crystal & symmetry & case & theory & remark & result \\
\hline
Mg2Ga10B3N3P12 & Cm & far pair & GGA-PBEsol & doubtful: the cells may differ in a second way, such as a distortion that only some of them made, so their differences needn't come from the stated change & interaction energy of the pair (negative for attraction) 1.734 eV \\
Y-V-Sn compound YV6Sn6 & P6/mmm & Bi substitutional on Sn (Bi_Sn) (6-fold site), 1 of 18 replaced & PET-OMAD-S (machine-learned potential) & - & substitution energy 0.9 eV \\
Sr2LaSbO6 & P21/c & neutral vacancy on the Sr sublattice (V_Sr), 40 atoms/cell & r²SCAN & - & mean outward shift of the defect site's first shell of neighbours 0.245 Å; largest shift of a host atom 0.335 Å \\
Zr5S8 & C2/m & neutral Zr vacancy (site 3 of 3), 26-atom cell, Zr-rich & GGA-PBEsol & - & formation energy 3.9 eV \\
(100) Ba2CoB2O6 surface & C2/m & 8.3 Å thick film & HSE & not the ground state; doubtful & computed band gap 3.9 eV \\
Ta2Mo2C3 & P-1 & neutral Mo vacancy, 28-atom cell, from the pure elements & GGA-PBEsol & - & formation energy 2.9 eV \\
Mo-Ag compound Mo3Ag & Cmmm & neutral vacancy on the Ag sublattice (V_Ag), 36 atoms/cell & LDA (VWN) & - & density of states within about 0.4 eV of the Fermi level 0.736 states/eV per atom \\
Zr3Nb2N5 (zirconium niobium nitride) & C2/m & (110) face, 12.0 Å thick film & BEEF-vdW & - & density of states within about 0.2 eV of the Fermi level 0.364 states/eV per atom \\